We ran DFT-r2SCAN on a neutral O vacancy in spinel CdIn2O4 [Fd-3m] (28-atom cell) and found that its calculated largest eigenvalue gap in the neighborhood of the Fermi level is 0.377 eV and its calculated HOMO-LUMO gap is 0.377 eV.